{"compound": "monoclinic hafnia", "space_group": "P21/c", "system": "W atom occupying a Hf lattice site, total spin moment of 2 μB in the -2 charge state and 1 μB in the -3 charge state, with a metastable structure in the -3 charge state", "method": "HISS", "remark": "one charge is never the lowest (negative U); the same atoms are lower as another defect; such values missed their lab check", "vertical absorption energy for exciting an electron from the defect at charge -3 to the conduction band [eV]": 1.19}